Calculated properties

Within HSE06 ΔSCF on r²SCAN+rVV10 geometries, a surface Zn atom (bonded to 3 O, and to Cl of the adsorbate; 3.4 Å below the adsorbate-free surface's top heavy atom) beside intact adsorbed BCl3 on a-InGaZnO4 functionalized with OH at 6.9 groups/nm² (coverage 0.86 per nm²) (remark: its lab check passed, but had no case like this; one small patch, and a learned potential made the glass; the surface is metastable, as it has a lower form; its calibration, in a metal, may not carry over; a bond of the surface opens) is found to have a BE(Zn 2p3/2) relative to E_vac of the surface prior to adsorption (single-line experimental calibration) of 1026.47 eV.